DFT results

monoclinic HfO2 (P21/c), In on Hf's site next to Ta on Hf's site, charge +1, spin 1/2, about C1 symmetry, nucleus: O with 3 Hf at 2.04 to 2.19 Å, 2.7 Å from the atom with the most spin by DD-PBE0 on HSE06 geometries => isotropic ¹⁷O hyperfine coupling a -11.0 MHz, axial ¹⁷O hyperfine coupling b (A∥ = a + 2b) -11.4 MHz, net spin on the atom (in its Voronoi cell) 0.066 electrons